Calculations on an Al atom occupying a Sn lattice site (4-fold site) in Sn3N4 (tin nitride) [No. 141] (1 in every 12 substituted) with GGA-PBE yield a theoretical largest energy gap near the Fermi level of 0.378 eV and a theoretical energy of the lowest unoccupied state relative to the highest occupied state of 0.000 eV. When undoped Sn3N4 (γ, spinel, Fd-3m) is measured, the band gap is 1.6 eV (direct, approximate).
Calculations on a (110) slab of Pt2Mo-type VNi2 (film 10.3 angstroms in thickness) with GGA-PBEsol yield a theoretical energy band gap of 0.0 eV.
Calculations on O substituting for N (next to 4 Ga) in Ga2AlN3 [P3m1] (under +4.5% of biaxial strain in the (0001) plane ({111} on the underlying cubic axes), 1 in 12) with GGA-PBE (remark: doubtful: it includes the strain energy of another functional's geometry) yield a substitution energy E_sub of -1.2 eV.
Calculations on delafossite PdCoO2 with r²SCAN (remark: doubtful) yield a D(E) averaged from about 0.2 eV below to about 0.2 eV above EF of 0.125 states/eV per atom.
With LDA, we obtain for RbAu4In6 [No. 187] (remark: doubtful) a D(E) averaged from about 0.4 eV below to about 0.4 eV above EF of 0.322 states/eV per atom.
Calculations on the (10-10) surface of NiFe [R-3m] (4.3 Å film) with GGA-PBEsol yield a D(E) averaged from about 0.2 eV below to about 0.2 eV above EF of 1.128 states/eV per atom, a DOS spin polarization near EF of -69.37 % and a largest local spin magnetic moment μ_spin of 2.846 μB.
Calculations on a neutral Mg-site vacancy in MgGa3 [No. 194] (calculated in a cell of 24 atoms) with GGA-PBEsol (remark: doubtful) yield a D(E) averaged from about 0.4 eV below to about 0.4 eV above EF of 0.394 states/eV per atom.
With r²SCAN, we obtain for a neutral Zr antisite on the Hf site in ordered Hf0.5Zr0.5C [No. 123] (32-atom supercell, referenced to the pure elements) an E_form of 0.2 eV.
With r²SCAN, we obtain for Cd6SSe5 [No. 146] an a of 7.466 Å and a cell parameter along the c axis of 21.07 Å.
With GGA-PBE, we obtain for Pb2Si4C5Ge [No. 6] a heat of formation of 0.5 eV atom⁻¹.
Calculations on Ga6P5N [No. 157] with GGA-PBEsol (remark: doubtful) yield a total (electronic + ionic) dielectric constant of 13.
With rVV10, we obtain for a 2D slab of CdI2-type magnesium iodide (2L) a cleavage energy of 0.3 J/m^2.
Calculations on a (010) slab of CdAs [No. 61] (film 11.7 angstroms in thickness) with PBE+D3 yield a VBM depth below vacuum of 4.5 eV.
With r²SCAN, we obtain for a 2D slab of BiSb3Te6 (remark: doubtful: it includes the strain energy of another functional's geometry) a heat of formation of -0.1 eV atom⁻¹.
With MACE-MPA-0 (machine-learned potential), we obtain for a (100) slab of ordered Hf0.5Ti0.5O2 [No. 31] (film 5.8 angstroms in thickness) a surface energy γ of 0.4 J/m^2.
Calculations on a neutral As antisite on the Al site in wurtzite aluminum arsenide (36-atom supercell, Al-rich conditions) with LDA yield an E_form of 3.2 eV.